Simulation summary

compound  symmetry  system  theory  remark  result  measured
orthorhombic Ga2Se3  Imm2  Al substituting for Ga, 1 in 18  DFT (LDA)  -  calculated maximum bandgap in the neighbourhood of the Fermi energy 0.385 eV; calculated electronic gap between occupied and empty levels 0.385 eV  undoped Ga2Se3 (β, Cc): band gap 1.98 eV (300 K, indirect, optical absorption)
Au4Tl2S3  #59  point defect S_Au (q = 0) (site 1 of 2), 36 atoms per supercell  DFT-PBEsol  -  calculated maximum bandgap in the neighbourhood of the Fermi energy 0.915 eV; calculated electronic gap between occupied and empty levels 0.000 eV  undoped Au4Tl2S3 (phase not stated): band gap 1.63 eV (direct)
TeBr4  P-1  neutral Te vacancy, 30-atom cell  rVV10  -  calculated maximum bandgap in the neighbourhood of the Fermi energy 1.394 eV; calculated electronic gap between occupied and empty levels 1.394 eV  -
InYSe3  #156  point defect V_Se (q = 0) (next to 1 In), 35 atoms per supercell  evGW@r2SCAN  -  calculated maximum bandgap in the neighbourhood of the Fermi energy 2.359 eV; calculated electronic gap between occupied and empty levels 2.359 eV  -
CdBeMg2S4  #160  point defect V_Be (q = 0) (site 1 of 2), 64 atoms per supercell  DD-r2SCANH  -  calculated maximum bandgap in the neighbourhood of the Fermi energy 1.835 eV; calculated electronic gap between occupied and empty levels 1.685 eV; total magnetization of the cell 2 μ_B; maximum local spin moment 0.443 μ_B  -
SnZnCoO4  #74  point defect V_Co (q = 0), 28 atoms per supercell  hybrid DFT (HSE06)  doubtful  calculated maximum bandgap in the neighbourhood of the Fermi energy 1.484 eV  -
Ag3PTe4  #31  point defect Br_Te (site 3 of 3), 12.5% Br doping  optB86b-vdW  -  calculated maximum bandgap in the neighbourhood of the Fermi energy 0.344 eV; calculated electronic gap between occupied and empty levels 0.000 eV  -
Cd2ZnS2Te  P3m1  -  hybrid DFT (HSE06)  -  calculated maximum bandgap in the neighbourhood of the Fermi energy 1.263 eV; calculated electronic gap between occupied and empty levels 1.263 eV  -
MgCdSi2P4  I-4  -  hybrid DFT (HSE06)  -  calculated maximum bandgap in the neighbourhood of the Fermi energy 2.130 eV; calculated electronic gap between occupied and empty levels 2.130 eV  -
Ga2Se2Te  #109  -  hybrid DFT (HSE06)  -  calculated maximum bandgap in the neighbourhood of the Fermi energy 2.638 eV; calculated electronic gap between occupied and empty levels 2.638 eV  -
ZnSiN2  #122  point defect Li_Zn, site fraction 1/8  r2SCAN+D3(BJ)-ATM  -  calculated maximum bandgap in the neighbourhood of the Fermi energy 3.761 eV; calculated electronic gap between occupied and empty levels 0.000 eV  -
AcBr2I  #63  point defect Br_i (q = 0), 24 atoms per supercell  HSE06+D3(BJ)  -  calculated maximum bandgap in the neighbourhood of the Fermi energy 1.984 eV; calculated electronic gap between occupied and empty levels 0.000 eV  -